Q: What does RPBE//rev-vdW-DF2 give for the reaction Co(tmeda)Cl2* → CoCl2* + tmeda* on Si-terminated CoSi2(111) precovered with 6.1 I per nm² (1.49 nm² cell, tmeda: tetramethylethylenediamine) (remark: an adsorbed state may be short-lived; the layer rearranges into a higher form than its reference, and a lower one may exist; the search may have missed a lower arrangement of the layer; getting through the layer probably has a higher barrier; the reactant is unbound in this method, so this means little)?
A: The energy barrier for the surface reaction from the adsorbed initial state is 1.63 eV.

Task: estimate the rev-vdW-DF2 result for Ru(acac)2(CO)2* ⟶ Ru(CH3C(O)CHC(CH2)O)(acac)(CO)2* + H* over Ru(0001) at a precoverage of 15.7 Zn nm⁻² (1.59 nm² cell, acac: acetylacetonate) (remark: this method missed its lab check on clean surfaces' barriers).
Answer: energy barrier for the surface reaction from the adsorbed initial state 1.59 eV and transition-state energy relative to the gas-phase reactant 1.09 eV

Task: estimate the RPBE//rev-vdW-DF2 result for the reaction SiH3N(C(CH3)(NCH(CH3)2))(CH(CH3)2)* → iPr-amd* + SiH3* on Ni/Si-terminated NiSi(010) (axes b < a < c) (iPr-amd: N,N'-diisopropylacetamidinate) (remark: a lower, chelated state may have been missed; the surface itself rearranges; the barrier may be too low, as DFT didn't follow the whole path; may include a sideways shift of the top layer, which this method favours).
Answer: energy barrier for the surface reaction from the adsorbed initial state 0.43 eV

Q: What does r2SCAN+rVV10//rev-vdW-DF2 give for CH3CH* dissociation to CH2CH* + H* at the (100) surface of iridium (remark: the same calculation in rev-vdW-DF2 missed its lab check)?
A: The energy barrier for the surface reaction from the adsorbed initial state is 0.50 eV.

Q: What does rev-vdW-DF2 give for the reaction CH4* → CH3* + H* on Si-terminated PtSi(011) (axes b < a < c) precovered with 3.8 CH3 per nm² (1.58 nm² cell) (remark: this method missed its lab check on clean surfaces' barriers)?
A: The energy barrier for the surface reaction from the adsorbed initial state is 1.40 eV, the reverse reaction barrier with respect to separately adsorbed products is 2.34 eV, the transition-state energy relative to the gas-phase reactant is 1.23 eV and the difference in gas-referenced transition-state energy between the covered and clean surfaces (covered − clean) is 0.14 eV.

Q: What does rev-vdW-DF2 give for SiHCl3(ads) → SiCl3(ads) + H(ads) on TaSi2(10-12) (Si termination, F precoverage 15.7 nm⁻²) (A = 1.53 nm²) (remark: this method missed its lab check on clean surfaces' barriers; the surface itself rearranges; the layer rearranges into a lower form than its reference; the layer has a lower arrangement that the search missed; counts from the reactant's rearranged layer; the top may be too high, as its layer is in a higher form than the reactant's; the search may have missed a lower arrangement of the layer; may include a further rebuilding of the surface)?
A: The energy barrier for the surface reaction from the adsorbed initial state is 2.05 eV.

Q: What does RPBE//rev-vdW-DF2 give for the reaction H2* → 2 H* on Al/Rh-terminated RhAl(110) precovered with 13.8 H per nm² (A = 1.01 nm²) (remark: getting through the layer probably has a higher barrier)?
A: The energy barrier for the surface reaction from the adsorbed initial state is 0.30 eV, the reverse reaction barrier with respect to separately adsorbed products is 0.17 eV and the transition-state energy relative to the gas-phase reactant is 0.31 eV.

Q: What does RPBE//rev-vdW-DF2 give for the reaction Rh(acac)(CO)2* → Rh(CH3C(O)CHC(CH2)O)(CO)2* + H* on Rh(211) precovered with 7.9 NH per nm² (1.78 nm² cell, acac: acetylacetonate)?
A: The energy barrier for the surface reaction from the adsorbed initial state is 2.08 eV and the transition-state energy relative to the gas-phase reactant is 2.09 eV.